{"compound": "EuPdSi3", "space_group": "I4mm", "method": "r2SCAN", "states at the Fermi level per eV per atom of its element (Eu 5d)": 0.24, "states at the Fermi level per eV per atom of its element (Eu 4f)": 0.79, "states at the Fermi level per eV per atom of its element (Pd 4d)": 0.15, "states at the Fermi level per eV per atom of its element (Si 3p)": 0.26}